Simulation summary

Within r²SCAN on a learned potential's geometries, an excess boron atom in a-W2N (mean of the model structures) (remark: a learned potential made the glass; too high, as those sites weren't relaxed in DFT) is found to have a median relative energy of the remaining sites above the ground-state site of 3.15 eV.